Calculated properties

Compound	System	Method	Remark	Result
SiO2(101) (α-cristobalite, 4.9 single silanols/nm²)	reaction La-O-H* + AlMe3 → La-O-AlMe2* + CH4 (next cycle's ligand exchange; following O-H* + LaCp3 → O-La(C5H5)2* + CpH and then O-La(C5H5)2* + H2O → O-La(C5H5)(OH)* + CpH and then O-La(C5H5)(OH)* + H2O → O-La(OH)2* + CpH; the grafted La is bonded to two O and two OH of the surface), calculated in a cell of 1.63 square nanometers	RPBE//r²SCAN+rVV10	r2SCAN+rVV10 missed its lab check on barriers; the starting surface has a lower form	activation energy from the adsorbed state 0.64 eV; energy of the activated complex with the isolated reactants taken as zero -0.06 eV; reverse activation energy relative to the adsorbed products 1.19 eV
bare Ta(110)	reaction BH3 → BH2* + H* (dissociative adsorption), 1.23 nm² cell	RPBE//r²SCAN+rVV10	r2SCAN+rVV10 missed its lab check on barriers	activation energy from the adsorbed state 0.07 eV; ΔE‡ measured from the infinitely separated reactants -2.26 eV; Ea,rev 0.51 eV
(110)-oriented GaP surface, otherwise free of adsorbates	reaction Ga(CH3)2* → GaCH3* + CH3* (decomposition of an adsorbed fragment; the group's CH3 moves to a surface Ga atom that is bonded to its site, and its Ga atom bonds to a surface Ga atom that is bonded to its site) at two bonded surface atoms (Ga-CH3 and P-Ga(CH3)2), calculated in a cell of 1.25 square nanometers	HSE06-D3(BJ)//r²SCAN+rVV10	r2SCAN+rVV10 missed its lab check on barriers	activation energy 0.57 eV; Ea,rev 0.41 eV
unpassivated monoclinic ZrO2(-111) surface	reaction SiCl3* → SiCl2* + Cl* (further dissociation; following Si2Cl6 → SiCl3* + SiCl3*; the grafted Si is bonded to one O of the surface; SiCl3 = trichlorosilyl), cell cross-section 1.33 nm² parallel to the surface	r²SCAN+rVV10	not checked against measurements; the saddle covers only part of the step	activation energy 0.77 eV; Ea,rev 0.99 eV
bare InN(0001)-2×2 surface with In adatoms	reaction C3H8(g) → CH(CH3)2* + H* (dissociative adsorption; CH(CH3)2 goes to the In adatom and H to the In rest atom) at an adatom and the nearest rest atom (bare In and bare In), cell cross-section 1.30 nm² parallel to the surface	r²SCAN+rVV10	this method missed its lab check on barriers; its electronic state is in doubt; the path was followed in a higher electronic state; the surface has already gained unpaired spins	activation energy from the adsorbed state 1.79 eV; overall kinetic barrier (largest cumulative energy climb between any state and a later one) 1.79 eV
Ge(001)-(2×1):H surface, apart from the reacting sites	reaction F* + H* → HF(g) (recombinative desorption) at neighbouring atoms of two dimers in one row (Ge-F and Ge-H), cell cross-section 2.56 nm² parallel to the surface	RPBE//r²SCAN+rVV10	r2SCAN+rVV10 missed its lab check on barriers	activation energy 1.67 eV; reverse activation energy from the adsorbed products 0.36 eV; overall reaction barrier, maximum energy rise from any state to a subsequent state, including product desorption 1.67 eV
β-Si3N4(0001) with 6.0 surface NH2 and 6.0 surface NH species per square nanometre	reaction N-H* + HfCl4 → N-HfCl3* + HCl (first ligand exchange), cell cross-section 1.50 nm² parallel to the surface	rev-vdW-DF2//r²SCAN+rVV10	r2SCAN+rVV10 missed its lab check on barriers; a higher saddle may lie on the way; a lower path may exist	activation energy from the adsorbed state 0.92 eV
(0001) surface of α-Al2O3, hydroxylated with 15.3 bridging OH per nm²	reaction O-H* + SiH3Me → O-SiH2Me* + H2 (first ligand exchange), calculated in a cell of 1.37 square nanometers	HSE06-D3(BJ)//r²SCAN+rVV10	r2SCAN+rVV10 missed its lab check on barriers; a higher saddle may lie on the way	activation energy from the adsorbed state 1.29 eV; energy of the activated complex with the isolated reactants taken as zero 0.84 eV; reverse activation energy relative to the adsorbed products 1.77 eV; effective barrier with desorption included (largest climb from any state to a later one along the reaction path) 1.29 eV
otherwise H-covered Si(001)-2×1 with rebonded SB steps	reaction SiH3CH3(g) → SiH3* + CH3* (dissociative adsorption) at the two atoms of the upper terrace's last dimer (bare Si and bare Si), 4.73 nm² cell	HSE06-D3(BJ)//r²SCAN+rVV10 with a CCSD(T) cluster correction	r2SCAN+rVV10 missed its lab check on barriers; a bare dimer is flat rather than buckled in some state	activation energy from the adsorbed state 1.43 eV; ΔE‡ measured from the infinitely separated reactants 1.20 eV; Ea,rev 3.43 eV; overall kinetic barrier (largest cumulative energy climb between any state and a later one) 1.43 eV
ScF3(100) at its fivefold site	ligand transfer F* + BBr3 → Br* + BFBr2, which hands Br to a top Sc atom (originally bonded to 5 F), simulation cell with a 1.62 nm² cross-section parallel to the surface	r²SCAN+rVV10	this method missed its lab check on barriers; a higher saddle may lie on the way; a lower path may exist; the saddle covers only a later part of the step	activation energy from the adsorbed state 0.26 eV; relative energy of the transition state, with the separated reactants as zero -1.23 eV
aminated monoclinic HfO2(001), with 3.8 bridging NH2 and 3.8 bridging OH per nm²	reaction N-H* + AlMe3 → N-AlMe2* + CH4 (first ligand exchange), calculated in a cell of 1.06 square nanometers	rev-vdW-DF2//r²SCAN+rVV10	r2SCAN+rVV10 missed its lab check on barriers	activation energy from the adsorbed state 0.98 eV; energy of the activated complex with the isolated reactants taken as zero -0.37 eV; reverse activation energy relative to the adsorbed products 1.78 eV
fluorinated wurtzite ZnO(0001), with 5.6 bridging F per nm²	etch step *ZnF2 + *O + HF(g) + H2O(g) → *ZnF2-F + *O-H + H2O(g), where F is shared with Zn and Zn (HF splitting its H-F bond over ZnF2 and O, with H2O as the proton's relay), simulation cell with a 1.08 nm² cross-section parallel to the surface	RPBE//r²SCAN+rVV10	not checked against measurements; a higher saddle may lie on the way; the barrier may be largely the molecule's release from another site; the polar slab has an unscreened field	activation energy from the adsorbed state 1.41 eV; relative energy of the transition state, with the separated reactants as zero 0.27 eV
amorphous Si2N2O with NH2, OH and NH surface densities of 1.7, 3.4 and 3.4 nm⁻², respectively	etch step (*NH)(*O)SiF2 + HCl(g) → (*O)SiClF2···*NH2 (HCl adding across the Si-N back bond; once the site has reacted with 1 HF), 1.18 nm² cell, at the silicon atom that initially has bonds of 1.58 and 1.60 Å to fluorine, 1.62 Å to oxygen and 1.68 Å to nitrogen	rev-vdW-DF2//r²SCAN+rVV10	r2SCAN+rVV10 missed its lab check on barriers; a higher saddle may lie on the way; a proton is already shared or passed in the adsorbed state; its edge-sharing tetrahedra may be unusually reactive; one patch of a glass that a learned potential made; one site of one small amorphous model; other bonds change too; the saddle covers only a later part of the step; the surface is metastable, as it has a lower form	activation energy from the adsorbed state 0.73 eV
hydroxylated β-Ga2O3(010) with 5.8 terminal and 5.8 bridging OH/nm²	reaction O-H* + In(acac)3 → O-In(acac)2* + Hacac (first ligand exchange), cell cross-section 1.37 nm² parallel to the surface	r²SCAN+rVV10	this method missed its lab check on barriers; crowded by its periodic images; the saddle may be that of another motion	activation energy from the adsorbed state 0.65 eV; ΔE‡ measured from the infinitely separated reactants -1.41 eV; reverse barrier (from the adsorbed state) 0.95 eV
otherwise clean 1 ML Ge/Si(001)-(2×1)	reaction SiH2Cl* → SiH2* + Cl* (decomposition of an adsorbed fragment; the group's Cl moves to a surface Ge atom that is three or more bonds from its site, and its Si atom bonds to a surface Ge atom that is two bonds from its site) at the two atoms of one dimer (Ge-SiH2Cl and Ge-Cl), cell cross-section 2.36 nm² parallel to the surface	RPBE//r²SCAN+rVV10	r2SCAN+rVV10 missed its lab check on barriers; the reference surface relaxed to a lower form	activation energy 0.93 eV
otherwise H-covered 4H-SiC(11-20)	reaction SiH2Cl* + H* → SiH2* + HCl(g) (elimination from an adsorbed fragment; the group's Cl leaves with the other site's H) at two bonded surface atoms (Si-SiH2Cl and C-H), 1.07 nm² cell	HSE06-D3(BJ)//r²SCAN+rVV10 with a ωB97M-V cluster correction	not checked against measurements; the reference surface relaxed to a lower form	activation energy 3.83 eV; reverse activation energy relative to the adsorbed products 0.94 eV